Computed values

Compound, System, Theory, Remark, Outward kinetic energy left to the Ge once it has escaped (estimated after a recoil of 8.068 eV) [eV], Outward kinetic energy left to the Ge once it has escaped (estimated after a recoil of 8.512 eV) [eV]
"Si0.5Ge0.5(100), with OH on each dimer's Si and H on its Ge, on alternate sides of the row", "recoil ejection of GeH from the surface, kick along the outward normal to the group GeH as a whole, which has 2 Ge-Ge and 1 Ge-Si bonds to the surface and whose Ge lies 2.09 Å below the highest atom, 1.22 nm² cell at 0 K", r2SCAN molecular dynamics, not checked against measurements, 0.61, 0.81